crystal & space group & system & theory & density of states within about 0.2 eV of the Fermi energy [states/eV per atom] \\
\hline
SrNi2Sb2 (strontium nickel antimonide) & #129 & (100) surface plane, 8.9 Å film & PBEsol & 0.590 \\